DFT results

crystal & space group & theory & n$_∞$ & high-frequency relative permittivity & refractive index at a wavelength of 589 nm & birefringence in the long-wavelength limit & optical anisotropy Δn (589 nm) & absorption threshold for vertical transitions at α = 1 μm⁻¹ [eV] \\
\hline
Li$_3$Sc$_2$PuSe$_6$ & No. 12 & r2SCAN shifted to the HSE06 gap & 2.53 & 6.39 & 2.76 & 0.205 & 0.331 & 2.28 \\